Simulation summary

CaCl2 (1 1 1) (Fm-3m), 11.5 Å slab by PW91 → VBM depth below vacuum 7.40 eV
Ru (Fm-3m) by GGA-PBEsol → average DOS within approximately ±0.2 eV of the Fermi level 1.092 states/eV per atom, mean carrier speed at the Fermi energy 6.756 10⁵ m/s